Calculated properties

crystal	space group	functional	optical constant k of the film at 365 nm	n (film, λ = 365 nm)
monoclinic SrGe₃Si₄	Cm, no. 8	r2SCAN, with independent particles	3.55	3.64
tetragonal CoVO₄	P4₃, no. 78	r2SCAN+U with the gap of HSE06, with independent particles	1.06	3.84
orthorhombic Y₄Pd₃Al	Pmm2, no. 25	r2SCAN, with independent particles	1.97	2.05
cubic Zr₆Al₂N	Fm-3m, no. 225	r2SCAN, with independent particles	2.65	2.34